[TM] Mo4GaTe4Se4 (space group F-43m, No. 216), +1.5% (001) biaxial strain (remark: doubtful: the smearing may have much effect on the result): DOS spin polarization near E_F = -11.98 %, max. atomic spin moment m_s = 0.207 μB
[SevenNet-l3i5 (machine-learned potential)] VNbMoMn (space group P4_2/mmc, No. 131) (remark: without LO-TO splitting): ω_max(Γ) = 241 1/cm
[DFT-PBEsol] Ca2AlO4 (space group I4/mmm, No. 139): formation energy per atom = -2.83 eV per atom
[PBEsol+D3(BJ)] Rb2Sn2AsBi (space group P3m1, No. 156): volume per atom = 34.2 Å^3/atom
[SevenNet-l3i5 (machine-learned potential)] Sc5Co4Ga (space group P4/mmm, No. 123): formation energy per atom = -0.45 eV per atom
[vdW-DF3-opt2] KSbSeTe (space group R3m, No. 160) (remark: doubtful: it includes the strain energy of another functional's geometry): formation energy per atom = -0.64 eV per atom
[DFT-PBEsol] Ti4IrAu (space group P4/mmm): volume per atom = 15.7 Å^3/atom
[PET-OMat-S (machine-learned potential)] Nb2CrMn3Ni6 (space group C2/m): bulk modulus B_0 = 151 GPa